DFT results

At the r2SCAN, quasi-harmonic to first order level, Gd2SrO4 (space group No. 62) shows an α_V/3 at 300 K (r2SCAN) of 11.3 ppm/K, a r2SCAN average linear TEC in the range 300–1000 K of 12.3 ppm/K, a Grüneisen γ (300 K, r²SCAN) of 1.48 and a thermal pressure coefficient αK_T at 300 K calculated with r²SCAN of 3.46 MPa/K. At the r2SCAN, quasi-harmonic to first order level, delta-TiN shows an α_V/3 at 300 K (r2SCAN) of 7.0 ppm/K, a r2SCAN average linear TEC in the range 300–1000 K of 8.6 ppm/K, a Grüneisen γ (300 K, r²SCAN) of 1.85 and a thermal pressure coefficient αK_T at 300 K calculated with r²SCAN of 6.02 MPa/K. In experiments on it, the linear thermal expansion coefficient is 9.4 10⁻⁶/K (mean coefficient). According to r2SCAN, quasi-harmonic to first order, Rh18Zn10AlB8 (space group P4/mbm) has an α_V/3 at 300 K (r2SCAN) of 9.7 ppm/K, a r2SCAN average linear TEC in the range 300–1000 K of 10.6 ppm/K, a Grüneisen γ (300 K, r²SCAN) of 2.04 and a thermal pressure coefficient αK_T at 300 K calculated with r²SCAN of 6.14 MPa/K. According to r2SCAN, quasi-harmonic to first order, BiBO3 (space group No. 14) has an α_V/3 at 300 K (r2SCAN) of 7.7 ppm/K, a r2SCAN average linear TEC in the range 300–1000 K of 8.6 ppm/K, a Grüneisen γ (300 K, r²SCAN) of 0.64 and a thermal pressure coefficient αK_T at 300 K calculated with r²SCAN of 1.35 MPa/K. According to r2SCAN, quasi-harmonic to first order, antiperovskite InTi3N has an α_V/3 at 300 K (r2SCAN) of 5.3 ppm/K, a r2SCAN average linear TEC in the range 300–1000 K of 5.8 ppm/K, a Grüneisen γ (300 K, r²SCAN) of 0.94 and a thermal pressure coefficient αK_T at 300 K calculated with r²SCAN of 2.34 MPa/K. According to r2SCAN+rVV10, quasi-harmonic to first order, gurimite (V2Ba3O8) has an α_V/3 at 300 K (r2SCAN) of 13.8 ppm/K, a r2SCAN average linear TEC in the range 300–1000 K of 14.7 ppm/K, a Grüneisen γ (300 K, r²SCAN) of 1.62 and a thermal pressure coefficient αK_T at 300 K calculated with r²SCAN of 3.33 MPa/K. According to r2SCAN, quasi-harmonic to first order, V4SiC2 (space group Cmcm) has an α_V/3 at 300 K (r2SCAN) of 6.6 ppm/K, a r2SCAN average linear TEC in the range 300–1000 K of 8.0 ppm/K, a Grüneisen γ (300 K, r²SCAN) of 1.59 and a thermal pressure coefficient αK_T at 300 K calculated with r²SCAN of 4.62 MPa/K. According to r2SCAN+rVV10, quasi-harmonic to first order, Dy2NiSb4 (space group P-4m2) has an α_V/3 at 300 K (r2SCAN) of 11.3 ppm/K, a r2SCAN average linear TEC in the range 300–1000 K of 11.6 ppm/K, a Grüneisen γ (300 K, r²SCAN) of 1.59 and a thermal pressure coefficient αK_T at 300 K calculated with r²SCAN of 2.64 MPa/K. According to r2SCAN, quasi-harmonic to first order, Ta5Sb4 (space group No. 87) has an α_V/3 at 300 K (r2SCAN) of 8.5 ppm/K, a r2SCAN average linear TEC in the range 300–1000 K of 8.9 ppm/K, a Grüneisen γ (300 K, r²SCAN) of 1.44 and a thermal pressure coefficient αK_T at 300 K calculated with r²SCAN of 2.75 MPa/K. According to r2SCAN+rVV10, quasi-harmonic to first order, B1 ScSb has an α_V/3 at 300 K (r2SCAN) of 10.3 ppm/K, a r2SCAN average linear TEC in the range 300–1000 K of 10.8 ppm/K, a Grüneisen γ (300 K, r²SCAN) of 1.41 and a thermal pressure coefficient αK_T at 300 K calculated with r²SCAN of 2.22 MPa/K. According to r2SCAN, quasi-harmonic to first order, LaCa2Si4 (space group No. 71) has an α_V/3 at 300 K (r2SCAN) of 13.1 ppm/K, a r2SCAN average linear TEC in the range 300–1000 K of 14.1 ppm/K, a Grüneisen γ (300 K, r²SCAN) of 1.56 and a thermal pressure coefficient αK_T at 300 K calculated with r²SCAN of 2.61 MPa/K. According to r2SCAN+rVV10, quasi-harmonic to first order, LaCa4Te5 (space group No. 139) has an α_V/3 at 300 K (r2SCAN) of 13.3 ppm/K, a r2SCAN average linear TEC in the range 300–1000 K of 13.7 ppm/K, a Grüneisen γ (300 K, r²SCAN) of 1.43 and a thermal pressure coefficient αK_T at 300 K calculated with r²SCAN of 1.77 MPa/K. At the r2SCAN, quasi-harmonic to first order level, C40 NbGe2 shows an α_V/3 at 300 K (r2SCAN) of 9.6 ppm/K, a r2SCAN average linear TEC in the range 300–1000 K of 10.1 ppm/K, a Grüneisen γ (300 K, r²SCAN) of 1.78 and a thermal pressure coefficient αK_T at 300 K calculated with r²SCAN of 4.32 MPa/K.